{"compound": "low-density amorphous structure of InGaZnO4 at 5.24 grams per cubic centimetre", "system": "O atom (bonded to 1 In, 1 Ga and 2 Zn at 1.85 to 2.16 Å), defect-free, quenched sample 2", "method": "LAK on r²SCAN geometries", "remark": "such values missed their lab check; a learned potential made the glass; the sign means little, as η is near 1", "C_Q(¹⁷O) [MHz]": 2.48}